DFT results

[r²SCAN] PdPtIn₂ (P3̄m1, trigonal): formation energy from the elements = -0.57 eV per atom
[r²SCAN] La₂Pd₂Al (Immm, orthorhombic): elastic shear modulus = 25 GPa, Young's modulus (Y) = 69 GPa
[rev-vdW-DF2] Cs₂Rb₂PdTe₂Cl₂ (Cmmm, orthorhombic): magnetic moment = 0.00 Bohr magnetons per atom
[r²SCAN] KNb₅O₈ (P4/m, tetragonal): average volume per atom = 12.8 Å³ per atom